When Sc3CuC4 (Immm, #71) is calculated with r2SCAN, from the optical spectrum, the plasma frequency of the conduction electrons is 3.20 eV.
We ran r2SCAN, from the optical spectrum on HgTaS2 (P63/mmc) and found that its plasma frequency of the conduction electrons is 3.64 eV.
When GeSb (Fm-3m, #225) is calculated with r2SCAN, from the optical spectrum, the plasma frequency of the conduction electrons is 10.91 eV.
We ran PBE, from the optical spectrum on Pd2SnPo (P-6m2, #187) (wavelength: 633, thickness: 10) and found that its plasma frequency of the conduction electrons is 5.54 eV.
When LiSnBi (F-43m, #216) (wavelength: 250, thickness: 10) is calculated with r2SCAN, from the optical spectrum, the plasma frequency of the conduction electrons is 2.50 eV.
We ran r2SCAN, from the optical spectrum on NaMo2O6 (Fm-3m, #225) and found that its plasma frequency of the conduction electrons is 4.50 eV.
We ran PBEsol, from the optical spectrum on BaCaHg (I4mm, #107) (wavelength: 532, thickness: 10) and found that its plasma frequency of the conduction electrons is 3.60 eV.
When BaRh2P2 (I4/mmm, #139) is calculated with r2SCAN, from the optical spectrum, the plasma frequency of the conduction electrons is 4.21 eV.
When TaWB3 (Cmcm, #63) is calculated with r2SCAN, from the optical spectrum, the plasma frequency of the conduction electrons is 5.69 eV.
When Sn2SbTe (R-3m, #166) is calculated with r2SCAN, from the optical spectrum, the plasma frequency of the conduction electrons is 6.68 eV.
We ran r2SCAN, from the optical spectrum on Ca3La2Zn5Se4 (R-3m) (wavelength: 633, thickness: 10) and found that its plasma frequency of the conduction electrons is 1.90 eV.
We ran r2SCAN, from the optical spectrum on PtInAl (R-3m) and found that its plasma frequency of the conduction electrons is 7.65 eV.
We ran PBEsol, from the optical spectrum on Li6HgBi (R-3m, #166) (wavelength: 555, thickness: 10) and found that its plasma frequency of the conduction electrons is 4.79 eV.
When half-Heusler MgAuSn (wavelength: 633, thickness: 10) is calculated with PBEsol, from the optical spectrum, the plasma frequency of the conduction electrons is 6.63 eV.
We ran r2SCAN, from the optical spectrum on CaCr2B6 (Immm, #71) and found that its plasma frequency of the conduction electrons is 2.92 eV.
We ran r2SCAN, from the optical spectrum on Ba2Hg2As (R-3m, #166) and found that its plasma frequency of the conduction electrons is 2.37 eV.
When Y2In (P6_3/mmc, #194) is calculated with r2SCAN, from the optical spectrum, the plasma frequency of the conduction electrons is 2.66 eV.
We ran r2SCAN, from the optical spectrum on CsRbAu (C2/m, #12) and found that its plasma frequency of the conduction electrons is 2.00 eV.
We ran PBE, from the optical spectrum on YAl4B (P6/mmm) (wavelength: 250, thickness: 10) and found that its plasma frequency of the conduction electrons is 4.36 eV.
When Hg5O (P-3m1, #164) is calculated with r2SCAN+rVV10, from the optical spectrum, the plasma frequency of the conduction electrons is 4.85 eV.
We ran r2SCAN, from the optical spectrum on B19 TiPd (Pmma, #51) and found that its plasma frequency of the conduction electrons is 3.86 eV.
When CsZr2Te6 (Immm) is calculated with r2SCAN+rVV10, from the optical spectrum, the plasma frequency of the conduction electrons is 3.97 eV.
When CoIrB2 (Pmc21) is calculated with r2SCAN, from the optical spectrum, the plasma frequency of the conduction electrons is 1.71 eV.
We ran PBEsol, from the optical spectrum on LiYPt2 (Fm-3m, #225) (wavelength: 633, thickness: 10) and found that its plasma frequency of the conduction electrons is 4.88 eV.